DFT results

Crystal & System & Method & Remark & Vacuum work function [eV] \\
\hline
AsNbTe$_4$ & free-standing 2D crystal & DFT-PBE & doubtful & 4.61 \\